Calculated properties

## an extra Rh atom in amorphous SrTiO3, Fermi level at mid-gap
r2SCAN results
remark: not checked against measurements; a learned potential made the glass
most stable charge state: 1 e

## cubic ScAl intermetallic in Pm-3m, cubic, Ru dopant on an Al site, chemical potentials bounded by the elemental phases or spontaneous vacancy formation, competing compounds not considered
r2SCAN results
remark: not checked against measurements
solution energy of Ru under Sc-rich conditions, relative to bulk Ru: -1.76 eV
solution energy of Ru under Al-rich conditions, relative to bulk Ru: -0.77 eV

## pristine W(110), surface W atom (bonded to 10 W, and to Cl and W of the adsorbate; 0.1 Å above the adsorbate-free surface's top heavy atom) beside reacted WOCl4 (split into ClOW (on W) and 3 × Cl (on W)), at a coverage of 0.88/nm²
PBEsol ΔSCF on r2SCAN+rVV10 geometries results
remark: its lab check passed, but had no case like this; other products may be lower
W 4f7/2 BE (vs. EF, one-point calibration to experiment): 31.43 eV
ΔEB(W 4f7/2) relative to the substrate line: 0.04 eV

## hydroxylated α-Al2O3(0001) slab bearing 15.3 bridging OH per square nanometer of surface, band of the Hf-O stretch of OH bonded to Hf (one mode per cell) at the reacting site after the step O-H* + O-Hf(OH)3* → (O)2Hf(OH)2* + H2O (earlier: HfCl4 binds at O-H and loses Cl as HCl, then H2O replaces the grafted group's Cl with OH, releasing HCl (three times)), in-plane cell area of 1.4 nm²
PBEsol results
remark: not checked against measurements; the product may have lower forms
IIR per cell (E ⊥ surface): 110 km/mol

## OH-terminated α-cristobalite SiO2(101) with 4.9 single Si-OH groups per nm², band of the Si-O stretch of OH bonded to Hf and Si (one mode per cell) at the reacting site after the step Hf-O-H* + Ti(OMe)4 → Hf-O-Ti(OMe)3* + MeOH (earlier: HfCl4 binds at O-H and loses Cl as HCl, then H2O replaces the grafted group's Cl with OH, releasing HCl (three times)), in-plane cell area of 1.6 nm²
rev-vdW-DF2 results
remark: the product may have lower forms
mean length of the bonds involved in the stretch: 1.680 Å

## reaction Ru(cymene)(chd)* → Ru(cyclo[C(CH(CH2)(CH3))CHCHC(CH3)CHCH])(chd)* + H* on Ru(10-15) precovered with 11.8 H per nm², 1.69 nm² cell, chd: 1,3-cyclohexadiene, cymene: p-cymene
harmonic transition-state theory on r2SCAN+rVV10//rev-vdW-DF2 results
remark: the same calculation in rev-vdW-DF2 missed its lab check on clean surfaces' barriers; the barrier may be far too high, as the path may not begin at the reactant's lowest pose; may be too fast, as any rise to the separated fragments isn't counted
log10 of the unblocked reaction probability per gas-surface encounter at 300 °C (no blocking by the layer): 0.0

## rutile TiO2/SnO2 (101) superlattice, 3/1 cation-layer stacking, stress-free Pc structure, axes of the ideal rutile cell
r2SCAN+rVV10 results
remark: not checked against measurements; the rutile cell can't hold a distortion that may lower it
lattice parameter along the a axis: 4.625 Å
b-axis length: 4.635 Å
c: 3.025 Å
cell volume per formula unit: 32.42 Å^3
maximum deviation of the cell angles from 90°: 0.1 deg

## an N vacancy with added OH near the interface of Al2O3 on GaN(0001), 1.5 Å into the GaN from interface 1, the Ga face, (0001), of GaN against Al2O3
r2SCAN results
remark: one site in one model; the passivant doesn't stay bonded at the defect; not checked against measurements
Eb (positive if bound) relative to an isolated OH radical at fixed charge 0: 4.91 eV

## HBr-modified α-MoO3(010) (1.5 molecules/nm² adsorbed on the bare surface), surface area of 1.29 nm² per cell
HSE06//r2SCAN+rVV10 results
remark: the slab may be too thin
vacuum-level shift ΔE_vac from the unmodified surface, with the slab-interior potential as reference: 0.01 eV

## the aqueous equilibrium [Pd(SO4)(H2O)3] + SO4²⁻ ⇌ [Pd(SO4)2(H2O)2]²⁻ + H2O, ligand, in any protonation state: sulfate
DLPNO-CCSD(T)/CBS//B3LYP-D4 plus ωB97M-V/SMD solvation with no outer waters results
remark: the same calculation in ωB97M-V/SMD missed its lab check; the method's mean absolute error on like measurements is 9.5 log units
log10 of the complex formation constant at 25 °C: 10.0

## the reaction WO2Cl2* + Si* → WO2Cl* + SiCl* on Si-terminated tetragonal WSi2(112) precovered with 12.9 O per nm², 1.24 nm² cell
RPBE//rev-vdW-DF2 results
remark: the surface itself rearranges; an adsorbed state may be short-lived; it may split as it lands; the layer rearranges into a higher form than its reference, and a lower one may exist; the barrier may be far too high, as the path may not begin at the reactant's lowest pose; may include a further rebuilding of the surface; only an estimate, as no saddle converged
reaction barrier referenced to the separately adsorbed reactants: 3.82 eV

## a-InGaZnO4 with 6.9 surface OH sites per nm², gain peak (mostly the Si-H stretch of SiH2 bonded to two O; the lower in wavenumber of 2 such) in the infrared difference spectrum (after less before, reacting groups only, field normal to the surface, 20 cm-1 line width) of the step O-H* + O-SiH2(NHtBu)* → (O)2SiH2* + tBuNH2 (earlier: SiH2(NHtBu)2 binds at O-H and loses NHtBu as tBuNH2), in-plane cell area of 1.2 nm²
r2SCAN+rVV10 results
remark: not checked against measurements; one small patch, and a learned potential made the glass; the product may have lower forms
IR intensity gained per cell (single-line equivalent at equal height): 14 km/mol

## a-GaZnO (Ga:Zn = 5:1), Ga atom (bonded to 5 O; 3.85 Å from the defect) at interstitial H (charge +1; as a hydroxyl; nearest metals Ga at 2.3 Å, Ga at 2.4 Å, Ga at 2.7 Å, Ga at 2.9 Å and Ga at 3.1 Å)
LAK on r2SCAN geometries results
remark: such values missed their lab check; a learned potential made the glass
⁷¹Ga quadrupolar coupling constant C_Q: 20.6 MHz

## tetragonal titanium aluminum nitride (TiAlN2) in I4_1/amd, tetragonal, S interstitial, metastable kick-out configuration, S on an N site with that N pushed out, coordinated by 3 Al, 3 Ti and 3 N, N relaxed off-lattice, 0.07 Å from nearest ideal N site
r2SCAN+rVV10 on rescaled r2SCAN geometries results
remark: not checked against measurements; the small cell strains the interstitial, raising its energy
E − E_min(r2SCAN), E_min at the site with S next to 3 Al, 3 Ti, 2 N and host N displaced off the lattice sites, without ZPE: 0.10 eV

## bare Au(111), Cl atom (bonded to 3 Au of the surface) of the adsorbed product of the step TiCl4 → TiCl3* + Cl*, coverage 0.86 per nm²
r2SCAN+rVV10 results
remark: the real surface's full reconstruction is left out; the product may have lower forms
shortest Cl–Au_surf bond distance: 2.62 Å
max. Cl-Au bond length (adsorbate-substrate): 2.65 Å
height z (z = 0 at the top heavy atom of the adsorbate-free surface): 1.9 Å

## beta-Si3N4, Mg dopant on a Si site paired with a Hf dopant on a Si site, charge -1, spin 1/2, about Cs symmetry, nucleus: N with 3 Si at 1.75 to 1.77 Å, 2.86 Å from the atom with the most spin, mean of 2 alike
DD-PBE0 on HSE06 geometries results
isotropic ¹⁴N hfcc: 6.74 MHz
¹⁴N dipolar HFCC A_dip (A∥ = A_iso + 2A_dip): 4.50 MHz
¹⁴N NQCC: -1.44 MHz
Voronoi atomic spin population ρ: 0.078 electrons